N12 predicts that bismuth incorporated on the antimony sublattice (next to 2 Mo, 3 Sb and 1 V) in MoVSb4 [Cm] (1 in every 24 substituted) has an electronic density of states near the Fermi level (within about 0.4 eV) of 0.526 states/eV per atom.

DFT (PBEsol) gives the (001) surface of ZrNiGe [Pnma] (3.6 Å film) a work function Φ of 3.61 eV.

r2SCAN meta-GGA gives a neutral zinc self-interstitial in AlZnMg6 [C2/m] (32-atom supercell, elemental reference states) an E_f of 0.91 eV.

DD-RSH-CAM predicts that CsClF6 [R-3m] has a theoretical largest energy gap near the Fermi level of 6.822 eV and a theoretical energy gap between occupied and unoccupied states of 6.822 eV.

TM predicts that ordered BaHf0.5Zr0.5S3 [P4mm] has a volume per atom of 24.8 Å^3/atom.

HSE06 hybrid DFT gives a (10-10)-oriented surface of AlGa2Pt2 [P-3m1] (11.0 Å thick film) an electronic density of states near the Fermi level (within about 0.2 eV) of 0.269 states/eV per atom.

HSE06 hybrid DFT predicts that a (100)-oriented surface of Sr2BaO3 [Immm] (3.7 Å thick film) has a theoretical minimum vertical band gap of 2.851 eV.

r2SCAN meta-GGA gives a (100)-oriented surface of ZnNa2SiSe4 [I-4] (16.6 Å thick film) an E_vac − E_CBM of 3.26 eV.